First-principles data

Crystal; System; Functional; Remark; Result
free pair of neutral iron and antimony atoms; zero of energy at infinitely separated atoms, lowest electronic state obtained; scalar-relativistic LDA; not checked against measurements; "interaction energy (1.3 Å apart) 39.10 eV; interaction energy (1.4 Å apart) 24.36 eV; interaction energy (1.5 Å apart) 14.35 eV; interaction energy (1.6 Å apart) 7.648 eV; interaction energy (1.8 Å apart) 0.622 eV; interaction energy (2 Å apart) -2.031 eV"
free pair of neutral titanium and zirconium atoms; zero of energy at infinitely separated atoms, lowest electronic state obtained; scalar-relativistic ωB97M-V; not checked against measurements; interaction energy (2 Å apart) -0.909 eV
an isolated pair of neutral Sb and La atoms; lowest electronic state found, relative to the separate atoms; scalar-relativistic CCSD(T); not checked against measurements; "interaction energy (0.45 Å apart) 5120.5 eV; interaction energy (0.5 Å apart) 3752.1 eV; interaction energy (0.6 Å apart) 2062.9 eV; interaction energy (0.7 Å apart) 1237.3 eV; interaction energy (0.8 Å apart) 783.1 eV; interaction energy (1 Å apart) 324.8 eV"
free pair of neutral boron and argon atoms; zero of energy at infinitely separated atoms, lowest electronic state obtained; scalar-relativistic PBE0; not checked against measurements; "interaction energy (0.3 Å apart) 964.7 eV; interaction energy (0.35 Å apart) 671.6 eV; interaction energy (0.4 Å apart) 482.4 eV; interaction energy (0.45 Å apart) 357.8 eV; interaction energy (0.5 Å apart) 274.0 eV; interaction energy (0.6 Å apart) 172.9 eV"
free pair of neutral beryllium and rhenium atoms; zero of energy at infinitely separated atoms, lowest electronic state obtained; scalar-relativistic PBE0; not checked against measurements; "interaction energy (0.15 Å apart) 8811.1 eV; interaction energy (0.2 Å apart) 4854.2 eV; interaction energy (0.25 Å apart) 2951.3 eV; interaction energy (0.3 Å apart) 1928.7 eV; interaction energy (0.35 Å apart) 1315.2 eV; interaction energy (0.4 Å apart) 919.6 eV"
homonuclear pair of neutral aluminum atoms in isolation; zero of energy at infinitely separated atoms, lowest electronic state obtained; scalar-relativistic Hartree-Fock; not checked against measurements; "interaction energy (0.1 Å apart) 12499.8 eV; interaction energy (0.125 Å apart) 8780.3 eV; interaction energy (0.15 Å apart) 6483.4 eV; interaction energy (0.2 Å apart) 3837.2 eV; interaction energy (0.25 Å apart) 2419.6 eV; interaction energy (0.3 Å apart) 1607.2 eV"
free pair of neutral argon and gallium atoms; zero of energy at infinitely separated atoms, lowest electronic state obtained; scalar-relativistic MP2; not checked against measurements; "interaction energy (0.2 Å apart) 10451.4 eV; interaction energy (0.4 Å apart) 1992.8 eV; interaction energy (0.45 Å apart) 1466.8 eV; interaction energy (0.5 Å apart) 1088.6 eV; interaction energy (0.6 Å apart) 586.3 eV; interaction energy (0.7 Å apart) 335.8 eV"
an isolated pair of neutral Mg and Cu atoms; lowest electronic state found, relative to the separate atoms; scalar-relativistic ωB97M-V; not checked against measurements; "interaction energy (1.6 Å apart) 3.985 eV; interaction energy (1.8 Å apart) 1.338 eV; interaction energy (2 Å apart) 0.048 eV; interaction energy (2.2 Å apart) -0.526 eV"
free pair of neutral rhodium and tellurium atoms; zero of energy at infinitely separated atoms, lowest electronic state obtained; scalar-relativistic r2SCAN; not checked against measurements; "interaction energy (0.35 Å apart) 8878.3 eV; interaction energy (0.4 Å apart) 6128.2 eV; interaction energy (0.45 Å apart) 4429.6 eV; interaction energy (0.5 Å apart) 3297.4 eV; interaction energy (0.6 Å apart) 1880.1 eV; interaction energy (0.7 Å apart) 1080.8 eV"
an isolated pair of neutral Al and As atoms; lowest electronic state found, relative to the separate atoms; scalar-relativistic ωB97M-V; not checked against measurements; "interaction energy (0.5 Å apart) 863.0 eV; interaction energy (0.6 Å apart) 500.8 eV; interaction energy (0.7 Å apart) 288.5 eV; interaction energy (0.8 Å apart) 171.1 eV; interaction energy (0.9 Å apart) 106.3 eV; interaction energy (1 Å apart) 68.76 eV"
free pair of neutral chlorine and lutetium atoms; zero of energy at infinitely separated atoms, lowest electronic state obtained; scalar-relativistic r2SCAN; not checked against measurements; "interaction energy (0.7 Å apart) 524.6 eV; interaction energy (0.8 Å apart) 323.0 eV; interaction energy (0.9 Å apart) 201.1 eV; interaction energy (1 Å apart) 126.5 eV; interaction energy (1.1 Å apart) 81.70 eV; interaction energy (1.2 Å apart) 53.62 eV"
an isolated pair of neutral Sb and Hg atoms; lowest electronic state found, relative to the separate atoms; scalar-relativistic r2SCAN; not checked against measurements; "interaction energy (1.5 Å apart) 39.98 eV; interaction energy (1.6 Å apart) 26.14 eV; interaction energy (1.8 Å apart) 11.07 eV; interaction energy (2 Å apart) 4.556 eV; interaction energy (2.2 Å apart) 1.829 eV; interaction energy (2.4 Å apart) 0.691 eV"
an isolated pair of neutral B and C atoms; lowest electronic state found, relative to the separate atoms; scalar-relativistic LDA; not checked against measurements; "interaction energy (0.25 Å apart) 501.6 eV; interaction energy (0.3 Å apart) 333.0 eV; interaction energy (0.35 Å apart) 230.2 eV; interaction energy (0.4 Å apart) 165.1 eV; interaction energy (0.45 Å apart) 122.4 eV; interaction energy (0.5 Å apart) 93.28 eV"
free pair of neutral fluorine and chromium atoms; zero of energy at infinitely separated atoms, lowest electronic state obtained; scalar-relativistic CCSD(T); not checked against measurements; "interaction energy (0.125 Å apart) 10609.1 eV; interaction energy (0.15 Å apart) 7711.5 eV; interaction energy (0.25 Å apart) 2732.1 eV; interaction energy (0.3 Å apart) 1816.4 eV; interaction energy (0.35 Å apart) 1274.9 eV; interaction energy (0.4 Å apart) 916.4 eV"
free pair of neutral osmium and platinum atoms; zero of energy at infinitely separated atoms, lowest electronic state obtained; scalar-relativistic PBE0; "not checked against measurements; lacks spin-orbit coupling, which matters here"; "interaction energy (1.1 Å apart) 188.4 eV; interaction energy (1.2 Å apart) 114.8 eV; interaction energy (1.3 Å apart) 69.28 eV; interaction energy (1.4 Å apart) 41.24 eV; interaction energy (1.5 Å apart) 23.97 eV; interaction energy (1.6 Å apart) 13.36 eV"
free pair of neutral yttrium and tantalum atoms; zero of energy at infinitely separated atoms, lowest electronic state obtained; scalar-relativistic PBE0; "not checked against measurements; lacks spin-orbit coupling, which matters here"; "interaction energy (1.1 Å apart) 138.9 eV; interaction energy (1.2 Å apart) 88.32 eV; interaction energy (1.3 Å apart) 56.33 eV; interaction energy (1.4 Å apart) 35.11 eV; interaction energy (1.5 Å apart) 21.22 eV; interaction energy (1.6 Å apart) 12.26 eV"